First-principles data

hexagonal ZnBaGe [No. 194], under biaxial strain of +1.6% in the (0001) plane | PBEsol (remark: without LO-TO splitting) | top zone-centre optical mode: 183 cm-1
tetragonal VCu2LiSe4 [No. 111] | r2SCAN+SOC (remark: doubtful) | directionally averaged hole effective mass (harmonic mean): 0.718 m_e
3R-WS2 [No. 160], under biaxial strain of +1.2% in the (0001) plane | r2SCAN+D3(BJ) | E_strained − E_unstrained: 4.812 meV atom⁻¹ | average in-plane stress (σxx + σyy)/2 (tensile > 0): 3.597 GPa
rhombohedral CdMg3STe3 [No. 160] | r2SCAN (remark: doubtful) | directionally averaged hole effective mass (harmonic mean): 0.438 m_e
trigonal Au2Pt2Mo [No. 164] | PBEsol | second-order elastic constant C33: 313.0 GPa | second-order elastic constant C44: 35.12 GPa | Poisson's ratio (Voigt–Reuss–Hill average): 0.396 | polycrystalline longitudinal sound velocity: 3.946 km s⁻¹ | shear sound speed (polycrystalline): 1.635 km s⁻¹ | ΘD (elastic): 219.3 K
orthorhombic Hg2Be2STe3 [No. 25], under biaxial strain of -2% in the (001) plane | HSE06 | a-axis length: 4.020 Å | length of lattice vector b: 4.084 Å | cell parameter along the c axis: 12.41 Å | mass density: 6.796 g/cm^3 | mean nearest-neighbour distance: 2.494 Å | shortest Hg–neighbor distance in the first coordination shell: 2.574 Å
monoclinic Al4Ga2PNAs4 [No. 8], +4.5% shear deformation between [001] and [010] | MGGAC | theoretical minimum direct band gap: 1.300 eV
orthorhombic Hf2N [No. 58] | optPBE-vdW | formation energy from the elements: -1.32 eV atom⁻¹
orthorhombic ZnCaLi2Rb2Se4 [No. 21] | SCAN+rVV10 | formation energy from the elements: -1.41 eV atom⁻¹
hexagonal IrCaB [No. 187] | rVV10 | atomic volume: 17.2 Å³ per atom
tetragonal AlNi4CuP [No. 123], using the PdNi4AlP cell parameters | r2SCAN | mean nearest-neighbour distance: 2.338 Å | mean distance d_avg of the 12 nearest atoms from the Cu site: 2.573 Å
orthorhombic SnIn3 [No. 59] | PBEsol | atomic volume: 26.0 Å³ per atom
ε-Co3N | PBEsol | atomic volume: 9.2 Å³ per atom
rhombohedral TiWC2 [No. 166] | vdW-DF3-opt1 | electronic DOS in a window of about ±0.2 eV centered on the Fermi energy: 0.310 states/eV per atom | mean Fermi speed: 6.024 10⁵ m/s
monoclinic Co3K2CsSe6 [No. 12] | PET-OMat-S (machine-learned potential) | formation energy from the elements: -0.53 eV atom⁻¹
monoclinic In2BNP2 [No. 8], under uniaxial strain of -1.5% in the [001] direction | r2SCAN | E_strained − E_unstrained: 1.451 meV atom⁻¹ | uniaxial stress (tension positive): -1.816 GPa
IrCu [P4mm] | OFR2 | formation energy from the elements: 0.13 eV atom⁻¹
BaMgCu2P2 [P-3m1], +1% biaxial strain in the (11-20) plane, other dimensions held | PBEsol | lowest ω_opt(Γ) (< 0 if imaginary): 78.58 cm-1
Sn4Si3C [P3m1], +2.25% biaxial strain in the (0001) plane | r2SCAN (remark: without LO-TO splitting) | top zone-centre optical mode: 534 cm-1
delta-Pd2Al3 [P-3m1], at 4.5 GPa | PET-OMAD-S (machine-learned potential) | atomic volume: 15.3 Å³ per atom
cubic VRhBa2O6 [No. 225] | rSCAN | theoretical minimum direct band gap: 0.524 eV
tetragonal ordered Ge0.25Si0.75 [No. 115], under uniaxial strain of +2.4% in the [100] direction | GFN1-xTB (tight binding) | E_strained − E_unstrained: 4.407 meV atom⁻¹ | uniaxial stress (tension positive): 2.573 GPa
monoclinic GaCuBeTe3 [No. 8] | revPBE0+SOC | atomic volume: 26.2 Å³ per atom
InAl3PSb3 [R3m] | rSCAN (remark: doubtful: it includes the strain energy of another functional's geometry) | formation energy from the elements: -0.31 eV atom⁻¹